Calculated properties

crystal  symmetry  system  method  remark  result
Al<sub>2</sub>Ga<sub>3</sub>P<sub>4</sub>Sb  Imm2, orthorhombic  -  PET-OMAD-S (machine-learned potential)  -  bulk modulus 72 GPa
MgScRhPt  F-43m  -  WC  -  calculated E<sub>g</sub> 0.00 eV
Cu<sub>3</sub>Rh<sub>5</sub>  Cmmm, orthorhombic  -  MACE-MPA-0 (machine-learned potential)  -  formation energy per atom 0.10 eV/atom
C<sub>8</sub>H<sub>6</sub>Te<sub>2</sub>  P2<sub>1</sub>/c, monoclinic  -  rVV10  without LO-TO splitting  highest-frequency Γ mode without LO–TO splitting 3138 cm^-1
beta-Nb<sub>2</sub>C  -  +1.12% shear strain between [11-20] and [1-100]  r2SCAN-L  -  density of states within about 0.2 eV of the Fermi energy 0.433 states/eV per atom
CoPtNi2  P4/mmm  -  rSCAN  -  magnetic moment per atom 1.01 μB/atom
SrRhO3  Imma  -  r2SCAN meta-GGA  -  crystal density 6.501 g/cm3; average nearest-neighbor distance 2.087 Å; length of lattice vector a 5.505 Å; b lattice parameter 7.844 Å; lattice constant c 5.644 Å; average distance from the Rh site to its 6 nearest neighbors 2.004 Å
Ir2CoPdSi2  P3m1  on the lattice of Ir2CoNiSi2  r2SCAN meta-GGA  -  average nearest-neighbor distance 2.385 Å; mean distance between the Pd site and its first-shell neighbors 2.667 Å